Simulation summary

Compound; Space group; Case; Method; Remark; Electron affinity [eV]
VTaO4(001) surface; No. 14; slab thickness = 10.0 Å; r2SCAN+D3(BJ); -; 4.4
Tl2PdHgCl6(010) surface; No. 12; slab thickness = 10.2 Å; PBEsol; -; 4.9
Sr2AlGeAs(010) surface; No. 11; slab thickness = 12.8 Å; PBEsol; -; 3.0
CsAlH2(100) surface; No. 63; slab thickness = 11.9 Å; HSE06; -; 1.6
Rb2VCl3F(100) surface; No. 71; slab thickness = 8.4 Å; HSE06; not the ground state; 1.2
BiSF; No. 62; free-standing 2D crystal, 1L; vdW-DF2; -; 4.3
Sn2ZnO3; No. 59; free-standing 2D crystal, thickness of 2 layers; r2SCAN; -; 2.9
MgAg2SiSSe3(010) surface; No. 8; slab thickness = 8.1 Å; PBEsol; -; 4.2